DFT results

| compound | space group | case | method | remark | result | observed |
|---|---|---|---|---|---|---|
| W4VTa | P4/mmm, no. 123 | neutral Ta-on-W antisite defect (next to 4 Ta, 1 V and 9 W), supercell size: 24 atoms | MVS | - | density of states within about 0.4 eV of the Fermi energy 0.580 states/eV per atom | - |
| In4N2PSb | Amm2, no. 38 | - | PBEsol | - | density of states within about 0.4 eV of the Fermi energy 0.200 states/eV per atom | - |
| ZnCuF5 | C2/c, no. 15 | - | PBEsol | not the ground state; doubtful: the moment doesn't fit the electron count, so bands are partly filled on this k-mesh | density of states within about 0.4 eV of the Fermi energy 0.294 states/eV per atom; DOS spin polarization near E_F 22.50 %; highest spin magnetic moment among all atomic sites 0.833 μ_B | - |
| Rh6ScAs4 | P-6m2, no. 187 | neutral vacancy on the Rh sublattice (11-fold site), supercell size: 33 atoms | rev-vdW-DF2 | - | density of states within about 0.4 eV of the Fermi energy 0.532 states/eV per atom | - |
| AlGaNi2Co2Ti2 | P-4m2, no. 115 | neutral vacancy on the Al sublattice, supercell size: 32 atoms | PBEsol | - | density of states within about 0.4 eV of the Fermi energy 0.856 states/eV per atom; DOS spin polarization near E_F -0.18 %; net μ_spin per cell 0.594 μ_B; highest spin magnetic moment among all atomic sites 0.077 μ_B | - |
| CuZn11Ca2Ge4 | I4/mmm, no. 139 | - | PBEsol | - | density of states within about 0.4 eV of the Fermi energy 0.230 states/eV per atom; maximum zone-centre vibrational frequency of the computational cell 251.0 1/cm; mixing enthalpy with respect to P4/mmm CaCu6Ge2 and P4/mmm CaZn6Ge2 -17.26 meV/atom | - |
| Sc4SiAsS2 | P2/m, no. 10 | - | HSE06 | - | density of states within about 0.4 eV of the Fermi energy 0.219 states/eV per atom | - |
| Fe5B2Si | I4/mcm, no. 140 | Be substituting for Si, site fraction 1/4 | HSE06 | - | density of states within about 0.4 eV of the Fermi energy 0.253 states/eV per atom; DOS spin polarization near E_F -25.92 %; net μ_spin per cell 51.3 μ_B; highest spin magnetic moment among all atomic sites 2.874 μ_B | - |
| Sn3Pt2 | R-3c, no. 167 | Pb substituting for Sn, site fraction 1/18 | HSE06 | - | density of states within about 0.4 eV of the Fermi energy 0.334 states/eV per atom | - |
| MoMg3N3 | Cmcm, no. 63 | Ge substituting for N (site 2 of 2), site fraction 1/12 | PBEsol | doubtful: the cells may differ in a second way, such as a distortion that only some of them made, so their differences needn't come from the stated change | density of states within about 0.4 eV of the Fermi energy 0.331 states/eV per atom | - |
| Al5W | P6322, no. 182 | Pd substituting for Al (site 3 of 3), site fraction 1/30 | r2SCAN | doubtful: the average over energy may be far from the value at the Fermi level itself, and can even change the other way | density of states within about 0.4 eV of the Fermi energy 0.229 states/eV per atom | - |
| RhCo3Al4 | P4/mmm | - | BEEF-vdW | - | density of states within about 0.4 eV of the Fermi energy 0.478 states/eV per atom | - |
| Hf5Te4 | I4/m, no. 87 | Y substituting for Hf (12-fold site), doped with 20% yttrium | PBEsol | - | density of states within about 0.4 eV of the Fermi energy 0.708 states/eV per atom | - |
| Hf2YCa3As6 | C2/m, no. 12 | - | rMS-RPBEl | - | density of states within about 0.4 eV of the Fermi energy 0.273 states/eV per atom | - |
| Sn2Zr3Sc | P-4m2, no. 115 | Sb substituting for Sn, site fraction 1/8 | r2SCAN | - | density of states within about 0.4 eV of the Fermi energy 0.809 states/eV per atom | - |
| Heusler MnCo2Si | Fm-3m | - | MS-PBEl | - | density of states within about 0.4 eV of the Fermi energy 0.307 states/eV per atom; DOS spin polarization near E_F 98.08 %; highest spin magnetic moment among all atomic sites 3.054 μ_B | ordered moment = 3.6 μB (L21, for Mn) |
| Ti3Ru8Al5 | I4mm | Sn substituting for Al (site 1 of 5), 1 in 10 | PBEsol | - | density of states within about 0.4 eV of the Fermi energy 0.661 states/eV per atom | - |
| SnTi2Mg | P4/mmm, no. 123 | neutral Ti-on-Sn antisite defect, supercell size: 32 atoms | r2SCAN | - | density of states within about 0.4 eV of the Fermi energy 0.992 states/eV per atom | - |
| Zn3Mg5 | C2/m, no. 12 | - | TM | doubtful | density of states within about 0.4 eV of the Fermi energy 0.319 states/eV per atom | - |
| SnS | Amm2, no. 38 | N substituting for S (4-fold site), site fraction 1/12 | HSEsol | - | density of states within about 0.4 eV of the Fermi energy 0.136 states/eV per atom | - |
| AlNb2C MAX phase | P63/mmc, no. 194 | Cr substituting for Nb, site fraction 1/16 | optB88-vdW | - | density of states within about 0.4 eV of the Fermi energy 0.421 states/eV per atom | - |
| CrRhPt14 | P4/mmm | neutral Pt vacancy (site 1 of 5), 32-atom cell | r2SCAN | doubtful: the cells may be in different spin or electronic states, so their differences needn't come from the stated change | density of states within about 0.4 eV of the Fermi energy 1.315 states/eV per atom; DOS spin polarization near E_F 12.93 %; net μ_spin per cell 6.552 μ_B; highest spin magnetic moment among all atomic sites 3.063 μ_B | - |
| Co3Si | P63/mmc | - | LDA (VWN) | - | density of states within about 0.4 eV of the Fermi energy 1.379 states/eV per atom | - |
| V4CrFe3 | P4/mmm | neutral V vacancy (8-fold site), 32-atom cell | r2SCAN | doubtful | density of states within about 0.4 eV of the Fermi energy 0.763 states/eV per atom; DOS spin polarization near E_F 9.45 %; net μ_spin per cell 8.139 μ_B; highest spin magnetic moment among all atomic sites 1.917 μ_B | - |
| SnIn2Ag12Au | P4mm, no. 99 | - | vdW-DF | - | density of states within about 0.4 eV of the Fermi energy 0.291 states/eV per atom | - |
| Co4Rh3 | R3m, no. 160 | Ru substituting for Co (site 3 of 4), doped with 25% ruthenium | PBEsol | - | density of states within about 0.4 eV of the Fermi energy 1.420 states/eV per atom; DOS spin polarization near E_F -11.14 %; highest spin magnetic moment among all atomic sites 1.700 μ_B | - |
| Al4Fe2Sc | I4/mmm, no. 139 | neutral vacancy on the Sc sublattice, supercell size: 28 atoms | PBEsol | - | density of states within about 0.4 eV of the Fermi energy 0.570 states/eV per atom; DOS spin polarization near E_F -17.03 %; net μ_spin per cell 10.51 μ_B; highest spin magnetic moment among all atomic sites 1.509 μ_B | - |
| ZnCu5Mg4 | P4/mmm, no. 123 | neutral vacancy on the Mg sublattice (8-fold site), supercell size: 40 atoms | r2SCAN+D3(BJ)-ATM | - | density of states within about 0.4 eV of the Fermi energy 0.289 states/eV per atom | - |
| Co2Sc5Te | Fmmm, no. 69 | neutral Te-on-Co antisite defect, supercell size: 32 atoms | vdW-DF2 | - | density of states within about 0.4 eV of the Fermi energy 1.034 states/eV per atom | - |
| Al2NbTi5C4 | P3m1, no. 156 | neutral Ti-on-Al antisite defect (next to 6 Al, 3 Nb and 3 Ti), supercell size: 48 atoms | PBEsol | - | density of states within about 0.4 eV of the Fermi energy 0.399 states/eV per atom | - |
| PtPdAgGa | P4mm | Sn substituting for Ga, 1 in 8 | HSE06 | - | density of states within about 0.4 eV of the Fermi energy 0.214 states/eV per atom | - |
| NiCo2FeB4 | Pm, no. 6 | Cr substituting for Fe, site fraction 1/4 | PBEsol | - | density of states within about 0.4 eV of the Fermi energy 0.459 states/eV per atom | - |